r²SCAN predicts that Ga2NiY6 [P-62m] has a K_0 of 58 GPa.